Simulation summary

With SevenNet-0 (machine-learned potential), we obtain for gold(I) chloride (Fm-3m, #225) (remark: doubtful: the cell is unstable against strain in DFT) an elastic stiffness c11 of -5.70 GPa, an elastic stiffness c12 of 57.05 GPa and an elastic stiffness c44 of -7.19 GPa.

Calculations on In2GaAlSe6 (R3, #146) with MACE-MPA-0 (machine-learned potential) yield an elastic stiffness c11 of 72.89 GPa, an elastic stiffness c12 of 67.68 GPa, an elastic stiffness c13 of 26.53 GPa, an elastic stiffness c33 of 63.72 GPa and an elastic stiffness c44 of -6.68 GPa.

With MACE-MPA-0 (machine-learned potential), we obtain for AlGa2N3 (P-3m1) (on the lattice of AlSc2N3) an elastic stiffness c11 of 268.4 GPa, an elastic stiffness c12 of 61.57 GPa, an elastic stiffness c13 of 8.53 GPa, an elastic stiffness c33 of 327.7 GPa and an elastic stiffness c44 of -140.7 GPa.

With SevenNet-l3i5 (machine-learned potential), we obtain for Rh3Cu3In2 (R-3m, #166) an elastic stiffness c11 of 191.3 GPa, an elastic stiffness c12 of 130.7 GPa, an elastic stiffness c13 of 91.86 GPa, an elastic stiffness c33 of 193.3 GPa and an elastic stiffness c44 of 2.79 GPa.

With PET-OMat-S (machine-learned potential), we obtain for Sc5NiN6 (P-3m1, #164) an elastic stiffness c11 of -25.81 GPa, an elastic stiffness c12 of 521.7 GPa, an elastic stiffness c13 of 90.61 GPa, an elastic stiffness c33 of 358.4 GPa and an elastic stiffness c44 of -783.0 GPa.

Calculations on HfZrWC (P-6m2, #187) with MACE-MPA-0 (machine-learned potential) yield an elastic stiffness c11 of 92.28 GPa, an elastic stiffness c12 of 288.2 GPa, an elastic stiffness c13 of 90.50 GPa, an elastic stiffness c33 of 226.9 GPa and an elastic stiffness c44 of -137.9 GPa.

Calculations on AgCo2Sn (F-43m) with MACE-MPA-0 (machine-learned potential) yield an elastic stiffness c11 of 119.9 GPa, an elastic stiffness c12 of 137.2 GPa and an elastic stiffness c44 of -154.3 GPa.

Calculations on Sr2MgWS6 (I4/m, #87) with PET-OMAD-S (machine-learned potential) yield an elastic stiffness c11 of 95.52 GPa, an elastic stiffness c12 of 44.14 GPa, an elastic stiffness c13 of 51.80 GPa, an elastic stiffness c33 of 112.2 GPa and an elastic stiffness c44 of -12.49 GPa.

With SevenNet-0 (machine-learned potential), we obtain for HfMoCN (R3m) an elastic stiffness c11 of 218.8 GPa, an elastic stiffness c12 of 197.9 GPa, an elastic stiffness c13 of 157.2 GPa, an elastic stiffness c33 of 253.9 GPa and an elastic stiffness c44 of 11.41 GPa.

Calculations on Ti (Im-3m) with GFN1-xTB (tight binding) (remark: doubtful: the cell is unstable against strain in DFT) yield an elastic stiffness c11 of 105.5 GPa, an elastic stiffness c12 of 147.7 GPa and an elastic stiffness c44 of 92.31 GPa.

With PBE, we obtain for ScGaN2 (R-3m, #166) (in the unit cell of ScInN2) an elastic stiffness c11 of 239.6 GPa, an elastic stiffness c12 of 57.87 GPa, an elastic stiffness c13 of 2.86 GPa, an elastic stiffness c33 of 278.3 GPa and an elastic stiffness c44 of 13.92 GPa.

Calculations on SrCd2CO (P3m1, #156) with SevenNet-l3i5 (machine-learned potential) yield an elastic stiffness c11 of 82.12 GPa, an elastic stiffness c12 of 68.55 GPa, an elastic stiffness c13 of 37.42 GPa, an elastic stiffness c33 of 90.79 GPa and an elastic stiffness c44 of -47.62 GPa.

Calculations on ScAs2S4I (P4/mmm) with PET-MAD-S 1.6 (machine-learned potential) yield an elastic stiffness c11 of 81.51 GPa, an elastic stiffness c12 of 53.47 GPa, an elastic stiffness c13 of 32.83 GPa, an elastic stiffness c33 of 70.35 GPa and an elastic stiffness c44 of -18.03 GPa.

Calculations on Na2VNO6 (R32) with PET-MAD-S 1.6 (machine-learned potential) yield an elastic stiffness c11 of 57.96 GPa, an elastic stiffness c12 of 27.23 GPa, an elastic stiffness c13 of 13.57 GPa, an elastic stiffness c33 of 33.57 GPa and an elastic stiffness c44 of 2.16 GPa.

With PET-OMat-S (machine-learned potential), we obtain for Ba2CuTeSe6 (I4/m, #87) an elastic stiffness c11 of 75.66 GPa, an elastic stiffness c12 of 69.07 GPa, an elastic stiffness c13 of 11.38 GPa, an elastic stiffness c33 of 54.23 GPa and an elastic stiffness c44 of 7.09 GPa.

With MACE-MPA-0 (machine-learned potential), we obtain for AuAg2Cd (Fm-3m, #225) an elastic stiffness c11 of 81.23 GPa, an elastic stiffness c12 of 89.96 GPa and an elastic stiffness c44 of 50.61 GPa.

Calculations on SrSnN2 (P4/nmm, #129) with MACE-MPA-0 (machine-learned potential) (remark: doubtful: the cell is unstable against strain in DFT) yield an elastic stiffness c11 of 105.9 GPa, an elastic stiffness c12 of 114.8 GPa, an elastic stiffness c13 of 50.54 GPa, an elastic stiffness c33 of 130.1 GPa and an elastic stiffness c44 of 30.25 GPa.

Calculations on LiAg2Al2 (P4/nmm) with PET-OMAD-S (machine-learned potential) yield an elastic stiffness c11 of 35.59 GPa, an elastic stiffness c12 of 77.71 GPa, an elastic stiffness c13 of 64.75 GPa, an elastic stiffness c33 of 112.8 GPa and an elastic stiffness c44 of 12.83 GPa.

With PBEsol, we obtain for TaSTe (F-43m, #216) (in the unit cell of ReSTe) an elastic stiffness c11 of 31.34 GPa, an elastic stiffness c12 of 114.7 GPa and an elastic stiffness c44 of -25.21 GPa.

Calculations on TaWMoN3 (P-6, #174) with MACE-MPA-0 (machine-learned potential) yield an elastic stiffness c11 of 369.6 GPa, an elastic stiffness c12 of 369.5 GPa, an elastic stiffness c13 of 248.9 GPa, an elastic stiffness c33 of 560.7 GPa and an elastic stiffness c44 of 71.74 GPa.

With GFN1-xTB (tight binding), we obtain for fcc niobium (remark: doubtful: the cell is unstable against strain in DFT) an elastic stiffness c11 of 25.05 GPa, an elastic stiffness c12 of 119.8 GPa and an elastic stiffness c44 of -40.63 GPa.

With PBE, we obtain for tungsten diarsenide (I4/mmm, #139) (remark: doubtful: the cell is unstable against strain in DFT) an elastic stiffness c11 of 140.1 GPa, an elastic stiffness c12 of 50.15 GPa, an elastic stiffness c13 of 36.12 GPa, an elastic stiffness c33 of 38.33 GPa and an elastic stiffness c44 of -12.65 GPa.

With MACE-MPA-0 (machine-learned potential), we obtain for PbZnSeTe (R3m, #160) (remark: doubtful: the cell is unstable against strain in DFT) an elastic stiffness c11 of 45.13 GPa, an elastic stiffness c12 of 24.06 GPa, an elastic stiffness c13 of 22.87 GPa, an elastic stiffness c33 of 65.08 GPa and an elastic stiffness c44 of -5.41 GPa.

With SevenNet-0 (machine-learned potential), we obtain for InAsAl2N4 (P-42m, #111) (remark: doubtful: the cell is unstable against strain in DFT) an elastic stiffness c11 of 226.3 GPa, an elastic stiffness c12 of 136.1 GPa, an elastic stiffness c13 of 146.1 GPa, an elastic stiffness c33 of 244.2 GPa and an elastic stiffness c44 of -15.91 GPa.